Simulation summary

crystal, symmetry, method, remark, result
CuNbO₃, "R3̄, no. 148", PET-OMat-S (machine-learned potential), -, elastic stiffness constant C11 105.4 GPa; elastic stiffness constant C12 70.40 GPa; elastic stiffness constant C13 29.28 GPa; elastic stiffness constant C33 93.53 GPa; elastic stiffness constant C44 -17.01 GPa
CaZrN₂, "I4̄2d, no. 122", PBEsol, doubtful: the cell is unstable against strain in DFT, elastic stiffness constant C11 220.5 GPa; elastic stiffness constant C12 71.98 GPa; elastic stiffness constant C13 91.66 GPa; elastic stiffness constant C33 62.58 GPa; elastic stiffness constant C44 57.06 GPa
RbTaF₆, "R3̄m, no. 166", PET-MAD-S 1.6 (machine-learned potential), -, elastic stiffness constant C11 26.75 GPa; elastic stiffness constant C12 12.91 GPa; elastic stiffness constant C13 8.76 GPa; elastic stiffness constant C33 25.76 GPa; elastic stiffness constant C44 1.75 GPa
TiCoNi₂Ge₂, "P4mm, no. 99", r2SCAN, doubtful, elastic stiffness constant C11 146.0 GPa; elastic stiffness constant C12 183.6 GPa; elastic stiffness constant C13 113.4 GPa; elastic stiffness constant C33 285.5 GPa; elastic stiffness constant C44 34.63 GPa
YGaH₄F₂, "I4/mmm, no. 139", SevenNet-0 (machine-learned potential), -, elastic stiffness constant C11 37.61 GPa; elastic stiffness constant C12 29.45 GPa; elastic stiffness constant C13 -4.47 GPa; elastic stiffness constant C33 121.6 GPa; elastic stiffness constant C44 -84.86 GPa
VNi₃Si₂, "P6̄m2, no. 187", PET-OMat-S (machine-learned potential), -, elastic stiffness constant C11 107.2 GPa; elastic stiffness constant C12 371.4 GPa; elastic stiffness constant C13 78.09 GPa; elastic stiffness constant C33 385.1 GPa; elastic stiffness constant C44 -0.33 GPa
RuInF6, R-3m, SevenNet-0 (machine-learned potential), not the ground state, elastic stiffness constant C11 8.09 GPa; elastic stiffness constant C12 70.69 GPa; elastic stiffness constant C13 16.62 GPa; elastic stiffness constant C33 59.91 GPa; elastic stiffness constant C44 2.33 GPa
WAl₄, "I4/m, no. 87", PBEsol, doubtful: the cell is unstable against strain in DFT, elastic stiffness constant C11 138.7 GPa; elastic stiffness constant C12 173.7 GPa; elastic stiffness constant C13 94.30 GPa; elastic stiffness constant C33 213.5 GPa; elastic stiffness constant C44 54.73 GPa
ZrMo₂S₈, "P3̄m1, no. 164", r²SCAN+D3(BJ), doubtful: the cell is unstable against strain in DFT, elastic stiffness constant C11 -62.85 GPa; elastic stiffness constant C12 186.3 GPa; elastic stiffness constant C13 16.92 GPa; elastic stiffness constant C33 21.08 GPa; elastic stiffness constant C44 -115.1 GPa
RhAgPtAl₅, "P3m1, no. 156", MACE-MPA-0 (machine-learned potential), -, elastic stiffness constant C11 135.9 GPa; elastic stiffness constant C12 153.5 GPa; elastic stiffness constant C13 62.78 GPa; elastic stiffness constant C33 190.9 GPa; elastic stiffness constant C44 -89.51 GPa
HfW₂O₈, "P3̄m1, no. 164", r²SCAN+D3(BJ), -, elastic stiffness constant C11 112.3 GPa; elastic stiffness constant C12 93.63 GPa; elastic stiffness constant C13 27.45 GPa; elastic stiffness constant C33 16.64 GPa; elastic stiffness constant C44 2.12 GPa
Ni₂PdCuIn₂, "P3m1, no. 156", MACE-MPA-0 (machine-learned potential), -, elastic stiffness constant C11 194.1 GPa; elastic stiffness constant C12 104.8 GPa; elastic stiffness constant C13 78.13 GPa; elastic stiffness constant C33 220.7 GPa; elastic stiffness constant C44 22.43 GPa
MgCdBeSnS₄, "I4̄, no. 82", PET-OMat-S (machine-learned potential), -, elastic stiffness constant C11 84.28 GPa; elastic stiffness constant C12 50.54 GPa; elastic stiffness constant C13 46.74 GPa; elastic stiffness constant C33 47.72 GPa; elastic stiffness constant C44 13.04 GPa
SnVS₂Se₂, "P6̄m2, no. 187", rVV10, doubtful: the cell is unstable against strain in DFT, elastic stiffness constant C11 96.33 GPa; elastic stiffness constant C12 27.61 GPa; elastic stiffness constant C13 31.78 GPa; elastic stiffness constant C33 44.89 GPa; elastic stiffness constant C44 -20.81 GPa
HgLi₂AcBi₂, "P3̄m1, no. 164", SevenNet-0 (machine-learned potential), -, elastic stiffness constant C11 47.81 GPa; elastic stiffness constant C12 28.50 GPa; elastic stiffness constant C13 26.93 GPa; elastic stiffness constant C33 39.35 GPa; elastic stiffness constant C44 6.11 GPa
Pb, "Im3̄m, no. 229", WC, doubtful: the cell is unstable against strain in DFT, elastic stiffness constant C11 32.56 GPa; elastic stiffness constant C12 54.39 GPa; elastic stiffness constant C44 20.24 GPa